compound; case; method; remark; result
*CHNH → *CNH + *H over Ru(0001); -; RPBE//rev-vdW-DF2; not checked against measurements; reaction energy relative to isolated adsorbed species, without coadsorbate interactions 0.03 eV
bare Mo(110); "reaction Co(C5H5)(CO)* → Co(C5H5)* + CO* (further dissociation; following CoCp(CO)2 → Co(C5H5)(CO)* + CO*; the grafted Co is bonded to three Mo of the surface), 1.12 nm² cell"; RPBE//r2SCAN+rVV10; "not checked against measurements; its electronic state is in doubt"; "net energy change on reaction, ΔE 0.10 eV; ΔEr (product at best site found) 0.12 eV"